First-principles data

- tetragonal ordered CsCaAs$_{0.5}$Sb$_{0.5}$ (P4mm): SCAN+rVV10 mean electron mass 0.50 m_e
- tetragonal ZrAg$_{2}$MgSe$_{4}$ (I$\bar{4}$), constrained to the MgAg$_{2}$TiSe$_{4}$ lattice: HSE12s mean electron mass 0.68 m_e
- trigonal Bi$_{2}$Te$_{3}$ (P$\bar{3}$m1), -1% isotropic strain within the (0001) plane: HSE06+D3 mean electron mass 0.13 m_e; vs measured: unstrained Bi2Te3 (tetradymite, R-3m): electron mass = 0.58 m_e (density-of-states)
- orthorhombic C$_{8}$H$_{6}$Br$_{2}$N$_{2}$ (Pca2$_{1}$): HSE06+D3 mean electron mass 1.78 m_e
- cubic BiAgCs$_{2}$Cl$_{6}$, -1.5% isotropic strain within the (001) plane: GLLB-SC mean electron mass 0.37 m_e
- triclinic C$_{8}$H$_{8}$OSe$_{2}$ (P$\bar{1}$), at p = 0.5 GPa: r2SCAN+rVV10 (remark: doubtful) mean electron mass 4.33 m_e
- tetragonal TcRb$_{3}$O$_{4}$ (I$\bar{4}$2m), uniaxially strained by +2% along [100]: HSE06 mean electron mass 1.46 m_e
- hexagonal N (P6$_{3}$/mmc), -2% isotropic strain within the (0001) plane: TASK (remark: doubtful: the differences between the cells may be largely numerical noise or rounding) mean electron mass 2.07 m_e
- pyrite-type SnO$_{2}$, shear strain of +3.38% between the [110] and [001] directions: HSE06 mean electron mass 0.19 m_e; vs measured: unstrained SnO2 (P42/mnm): electron mass = 0.3 m_e (density-of-states)
- rhombohedral LiBrF$_{6}$ (R$\bar{3}$m): LDA (remark: doubtful) mean electron mass 2.25 m_e
- gamma-Ge$_{3}$N$_{4}$ (Fd$\bar{3}$m), (110) biaxial strain, ε$_{∥}$ = -2.4%, ε$_{⊥}$ = 0: mBJ mean electron mass 0.38 m_e
- trigonal ordered Sc$_{0.5}$Ga$_{0.5}$Y$_{3}$N$_{4}$ (P3m1): PBEsol mean electron mass 0.47 m_e
- tetragonal MnCu$_{2}$Cl$_{4}$ (I$\bar{4}$): r2SCAN mean electron mass 0.35 m_e
- orthorhombic WV$_{2}$O$_{8}$ (Cmm2), -1% isotropic strain within the (001) plane: PBEsol mean electron mass 0.73 m_e
- CsNa2PO4 (I-42m), on the lattice of CsNa2VO4: optB88-vdW mean electron mass 0.44 m_e
- HfPtS4 (P1), at 6 GPa: rev-vdW-DF2 (remark: doubtful: the gap is so narrow that the bands may be inverted) mean electron mass 0.62 m_e